{"formula": "tetragonal F₇KRb₂V₂", "sg": "I4/mmm", "xc": "r2SCAN+U", "magnitude of the K quadrupole coupling constant [MHz]": 0.254, "highest nuclear quadrupole resonance frequency of potassium [MHz]": 0.127, "Vzz(V) [×10²¹ V/m²]": -0.79, "EFG asymmetry parameter η at the V site": 0.00, "magnitude of the V quadrupole coupling constant [MHz]": 0.996, "highest nuclear quadrupole resonance frequency of vanadium [MHz]": 0.213}
{"formula": "monoclinic Cd₂MgNpO₆", "sg": "P2₁/c", "xc": "r2SCAN+U", "μ_Np [Bohr magnetons]": 1.05}
{"formula": "orthorhombic Al₄HfLaNi₂", "sg": "Amm2", "xc": "r²SCAN", "σ_abs/V for a small spherical nanoparticle in water at λ = 400–700 nm [μm²/μm³]": 14, "σ_abs/V for a small spherical nanoparticle in water at λ = 700–1350 nm [μm²/μm³]": 4.2}
{"formula": "monoclinic GaI₄InTl₂", "sg": "P2/m", "xc": "r2SCAN+rVV10", "Ga 4s orbital occupancy per atom": 2.0, "gallium 4s band centre (filled states only, valence band top at zero) [eV]": -4.18, "Ga 4p orbital occupancy per atom": 1.0, "I 5p orbital occupancy per atom": 5.2, "iodine 5p band centre (filled states only, valence band top at zero) [eV]": -2.63}
{"formula": "monoclinic Ag₅SiTe₆", "sg": "C2/m", "xc": "r2SCAN+rVV10", "hyperbolic window width [eV]": 0.00, "average interband dielectric loss factor ε″ over the 800–2500 nm band": 40}
{"formula": "monoclinic Co₁₁CuO₁₆", "sg": "P2/m", "xc": "r2SCAN+U", "shear modulus [GPa]": 85.6, "Young's modulus [GPa]": 227, "Poisson's ratio ν": 0.32, "calculated density [g/cc]": 6.04, "bulk modulus under hydrostatic loading [GPa]": 216, "universal anisotropic index": 0.47}
{"formula": "rhombohedral LaSr₃Te₈Y₃", "sg": "R-3m", "xc": "r2SCAN+rVV10", "σ_abs/V for a small spherical nanoparticle in water at λ = 400–700 nm [μm²/μm³]": 5.8, "σ_abs/V for a small spherical nanoparticle in water at λ = 700–1350 nm [μm²/μm³]": 10}
{"formula": "orthorhombic Ag₃Gd₂RbTe₅", "sg": "Cmcm", "xc": "r2SCAN+rVV10", "mean Rb Bader volume [Å³]": 28.4, "mean Ag Bader volume [Å³]": 22.7, "mean Gd Bader volume [Å³]": 18.7, "mean Te Bader volume [Å³]": 40.1}
{"formula": "La4As2O3S6", "sg": "Iba2", "xc": "r2SCAN + SOC", "valence-band spin-splitting energy [meV]": 0.00, "SOC-induced conduction-band spin splitting [meV]": 0.00}
{"formula": "triclinic K₂MgO₁₂Pu₃", "sg": "P-1", "xc": "r²SCAN", "valence band effective density of states Nv at 300 K [cm⁻³]": 1.1e+21, "ΔE to next VB (same spin) [eV]": 0.60, "depth of the opposite-spin valence-band top below the VBM [eV]": 0.72}
{"formula": "cubic In₁₄K₃Mg₂₀", "sg": "Pm-3m", "xc": "r²SCAN", "ωp [eV]": 2.42, "root-mean-square Fermi velocity [×10⁵ m/s]": 5.53, "ρ0λ product [×10⁻¹⁶ Ω m²]": 50.4}
{"formula": "rhombohedral LaSe₈Ti₄", "sg": "R-3m", "xc": "r²SCAN", "selenium 4p band centre (filled states only, Fermi level at zero) [eV]": -3.50}